DFT results

| crystal | space group | system | functional | substitution energy E_sub [eV] |
|---|---|---|---|---|
| YBiO3 | C2/c | Zn substituting for Bi, 1 in 8 | HSE06 hybrid DFT | 1.67 |